Calculated properties

| compound | symmetry | system | method | remark | result | measured |
|---|---|---|---|---|---|---|
| ZrHfGeSiO$_{8}$ | No. 82 | - | PBE | doubtful | hole conductivity effective mass (directional harmonic mean) 1.552 mₑ | - |
| BaAl$_{2}$HfO$_{6}$ (barium aluminum hafnium oxide) | No. 123 | - | PBEsol | - | hole conductivity effective mass (directional harmonic mean) 1.988 mₑ | - |
| lanthanum yttrium oxide | No. 12 | -3% biaxial strain parallel to (001), zero out-of-plane strain | r²SCAN | - | hole conductivity effective mass (directional harmonic mean) 2.003 mₑ; E(ε) − E(0) 31.23 meV/atom; ⟨σ$_{∥}$⟩ (tension positive) -11.40 GPa | - |
| magnesium orthosilicate | No. 164 | - | LDA | - | hole conductivity effective mass (directional harmonic mean) 3.261 mₑ | - |
| SiC$_{3}$ | No. 44 | ε_[100] = +1%, uniaxial | PBEsol | - | hole conductivity effective mass (directional harmonic mean) 0.535 mₑ; E(ε) − E(0) 1.515 meV/atom; uniaxial stress (tension positive) 6.108 GPa | - |
| copper(I) sulfide | No. 96 | ε = +1% along [110], all other strain components zero | LDA | doubtful | hole conductivity effective mass (directional harmonic mean) 1.067 mₑ | Cu2S (P21/c): hole mass 1.7 m_e (approximate, p-type bulk) |
| SnZrGe$_{4}$Si$_{2}$O$_{16}$ | No. 8 | - | LAK | - | hole conductivity effective mass (directional harmonic mean) 1.520 mₑ | - |
| Sc2AlN3 | P-3m1 | +2.4% uniaxial strain along [0001] | PBEsol | - | hole conductivity effective mass (directional harmonic mean) 0.464 mₑ | - |
| In$_{2}$GaAlO$_{6}$ (indium gallium aluminum oxide) | No. 8 | [100]–[010] shear strain: +6.75% | PBEsol | - | hole conductivity effective mass (directional harmonic mean) 2.696 mₑ; E(ε) − E(0) 7.866 meV/atom; shear stress σ$_{s}$ 3.346 GPa | - |
| AlN | F-43m | -1% biaxial strain in the (111) plane | WC | - | hole conductivity effective mass (directional harmonic mean) 0.656 mₑ | - |
| Sn$_{3}$GeSe$_{4}$ | No. 6 | +1% biaxial strain parallel to (001), zero out-of-plane strain | optB88-vdW | - | hole conductivity effective mass (directional harmonic mean) 0.433 mₑ; E(ε) − E(0) 1.433 meV/atom; ⟨σ$_{∥}$⟩ (tension positive) 0.792 GPa | - |
| cesium silver indium chloride double perovskite | No. 225 | ε$_{biax}$ = +1.5% in the (001) plane | PBE | doubtful | hole conductivity effective mass (directional harmonic mean) 0.827 mₑ | - |
| Te2Ta2O9 | Fdd2 | on the lattice of Te2V2O9 | PBE | - | hole conductivity effective mass (directional harmonic mean) 1.453 mₑ | - |
| niobium pentoxide | No. 59 | ε$_{biax}$ = +0.75% in the (010) plane | r2SCAN+rVV10 | - | hole conductivity effective mass (directional harmonic mean) 2.165 mₑ | - |
| Al4AsSb3 | Cm | +0.75% biaxial strain in the (010) plane | GLLB-SC | - | hole conductivity effective mass (directional harmonic mean) 0.232 mₑ | - |
| ZrHfSi$_{4}$N$_{8}$ | No. 6 | - | r2SCAN+rVV10 | doubtful | hole conductivity effective mass (directional harmonic mean) 1.897 mₑ | - |
| Mg$_{3}$ZnSe$_{4}$ (magnesium zinc selenide) | No. 123 | - | r²SCAN | - | hole conductivity effective mass (directional harmonic mean) 0.460 mₑ | - |
| β-zinc pyrovanadate | No. 12 | - | PBE+U | doubtful | hole conductivity effective mass (directional harmonic mean) 2.481 mₑ | - |
| GeSiO4 | C2 | -3.6% biaxial strain in the (001) plane | LDA | doubtful | hole conductivity effective mass (directional harmonic mean) 3.423 mₑ | - |
| GeSi$_{2}$N$_{4}$ | No. 9 | +2% biaxial strain parallel to (001), zero out-of-plane strain | GFN1-xTB (tight binding) | doubtful | hole conductivity effective mass (directional harmonic mean) 2.371 mₑ | - |
| Cd$_{2}$GeSiO$_{6}$ | No. 146 | - | LDA | doubtful | hole conductivity effective mass (directional harmonic mean) 2.163 mₑ | - |
| nickel oxide | No. 166 | ε_[0001] = +1.2%, uniaxial | PBEsol | doubtful | hole conductivity effective mass (directional harmonic mean) 0.909 mₑ | unstrained NiO (rocksalt, Fm-3m): hole mass 6 m_e |
| matlockite-type BaFCl | - | external pressure of 0.5 GPa | PBE | - | hole conductivity effective mass (directional harmonic mean) 1.521 mₑ | - |
| alpha-boron | No. 166 | -2.4% biaxial strain parallel to (10$\bar{1}$0), zero out-of-plane strain | r²SCAN | - | hole conductivity effective mass (directional harmonic mean) 0.249 mₑ | unstrained B (β-rhombohedral, R-3m): hole mass 1.8 m_e |
| CuP2SbSe6 | P-31c | +1.6% biaxial strain in the (11-20) plane | PBE+D3(BJ) | doubtful | hole conductivity effective mass (directional harmonic mean) 0.417 mₑ | - |
| Zn$_{3}$Hg$_{2}$S$_{4}$Se | No. 44 | [100]–[010] shear strain: +1.5% | PBE | - | hole conductivity effective mass (directional harmonic mean) 0.159 mₑ; E(ε) − E(0) 0.235 meV/atom; shear stress σ$_{s}$ 0.212 GPa | - |
| ScGaMgO$_{4}$ (scandium gallium magnesium oxide) | No. 160 | ε$_{biax}$ = +4.5% in the (10$\bar{1}$0) plane | PBE | doubtful | hole conductivity effective mass (directional harmonic mean) 1.298 mₑ | - |
| Cd$_{2}$HgF$_{6}$ (cadmium mercury fluoride) | No. 164 | - | WC | - | hole conductivity effective mass (directional harmonic mean) 2.781 mₑ | - |
| LuScTa$_{2}$O$_{8}$ (lutetium scandium tantalum oxide) | No. 82 | - | PBE | - | hole conductivity effective mass (directional harmonic mean) 1.886 mₑ | - |
| Zn$_{6}$S$_{5}$Te | No. 8 | ε_[100] = +1%, uniaxial | PBE | - | hole conductivity effective mass (directional harmonic mean) 0.314 mₑ; E(ε) − E(0) 0.518 meV/atom; uniaxial stress (tension positive) 0.815 GPa | - |
| Si$_{2}$P$_{2}$O | No. 36 | - | PBEsol+D3 | - | hole conductivity effective mass (directional harmonic mean) 0.870 mₑ | - |
| SnSiO$_{4}$ | No. 7 | ε$_{biax}$ = +2% in the (001) plane | LDA | doubtful | hole conductivity effective mass (directional harmonic mean) 4.329 mₑ | - |